Simulation summary

Within rev-vdW-DF2, Ti(NH)Cl$_{4}$* dissociation into TiCl$_{4}$* and NH* on the N/Ti-terminated TiN(100) surface (remark: the barrier may be too low, as DFT didn't follow the whole path) is found to have a Ti-N distance in the transition state (breaking bond) of 3.02 Å, a magnitude of the transition state's imaginary frequency (rigid slab) of 40 cm-1, a net Bader charge on the adsorbate in the transition state of -1.54 e and a zero-point correction to the forward barrier of -0.02 eV.